DFT results

TlBiSeTe in R3m, No. 160, (11-20) face, film thickness 8.7 Å
functional: PET-MAD-S 1.6 (machine-learned potential)
surface formation energy: 0.29 J/m²

HfTa3Se5O3 in Pmm2, No. 25
functional: DFT (r2SCAN)
remark: doubtful: it includes the strain energy of another functional's geometry
ΔH_mix relative to HfTa3O8 (Pmmm) and HfTa3Se8 (Pmmm): 69.18 meV per atom